Computed values

* SrSc<sub>2</sub>SnO<sub>6</sub> (R32, #155), under an applied pressure of 12 GPa: PBE mean atomic volume 12.2 Å³/atom
* WReS<sub>2</sub>Te<sub>2</sub> (P3m1, #156): optB88-vdW formation energy from the elements -0.30 eV/atom